Simulation summary

Compound  System  Theory  Remark  Computed W d in-gap level position (majority spin, mean) relative to the valence band maximum [eV]  Computed E_min(W d, majority spin, gap) − E_VBM [eV]  Computed majority-spin W d gap-level top, E − E_VBM [eV]  Electron filling of the spin-majority W d-derived gap level [%]  Share on W of the majority-spin W d level in the gap [%]
MgZnO2 (Pmc21) with W on 12.5% of the Zn sites (2.6×10²¹ cm⁻³)  ordered alloy, periodic array of neutral dopants, at the undoped r2SCAN lattice, site symmetry m, no spin-orbit coupling  LAK on r²SCAN geometries  not checked against measurements; the host is distorted throughout the cell; another form is close in energy, and other methods may prefer it; the valence band edge is ill-defined  2.57  2.46  2.66  100  72